First-principles data

harmonic transition-state theory on rev-vdW-DF2 run on MoO2Br2* → MoO2Br* + Br* on Mo(321) with 6.3 × 10¹⁴ Br atoms/cm² present beforehand, 1.11 nm² surface supercell (remark: this method missed its lab check on clean surfaces' barriers; the layer rearranges into a higher form than its reference, and a lower one may exist; the saddle has no imaginary mode on a rigid slab; may be too fast, as any rise to the separated fragments isn't counted) finished: log10 of the forward rate constant in s⁻¹ (200 °C) = 8.3, log10 of the forward rate constant in s⁻¹ (300 °C) = 9.1, log10 of the forward rate constant in s⁻¹ (400 °C) = 9.6
HSE06 run on HfO2 (monoclinic, (001) orientation) on SiO2 (amorphous), O atom (bonded to 1 Si at 1.61 Å and 2 Hf at 2.20 to 2.21 Å; 2.4 Å from the defect's centre; 0.1 Å into the amorphous SiO2 from the interface) at an O vacancy (charge 0; 0.7 Å into the monoclinic HfO2 from the interface) in a stack (remark: one small model of the interface) finished: intrinsic-atomic-orbital (IAO) charge of O (ground state) = -0.85 e